Calculated properties

When CsKAgInCl6 [F-43m, #216] is calculated with PBEsol (remark: doubtful: the cell and its end members may not have kept one structure), the energy of mixing from Cs2AgInCl6 and K2AgInCl6 in the Fm-3m structure is 0.809 meV/atom.